Computed values

At the r²SCAN level, the (10-10) surface of LaCu3Ge2 (P63/mmc) (10.6 Å film) shows a work function of 4.31 eV. At the SCAN+rVV10 level, Co at the Cu position (site 6 of 6) in Cu₁₁Sb₃ (copper antimonide) (Pm) (1 out of 22) (remark: doubtful: it includes the strain energy of another functional's geometry) shows a substitution energy of 0.32 eV. According to GGA-PBEsol, a neutral vacancy on the Hf sublattice (site 1 of 3) in Hf₃TiNbN₅ (hafnium titanium niobium nitride) (R3m) (40-atom cell, μ_i = μ_i(pure element)) (remark: doubtful) has a formation energy of 2.53 eV. According to HSE, a slab cut parallel to the (010) plane of BeZnS₂ (beryllium zinc sulfide) (parent-cubic {110} orientation, thickness of about 7 Å, with replacement of the outermost sulfur by tellurium) has an ionization potential of 5.71 eV.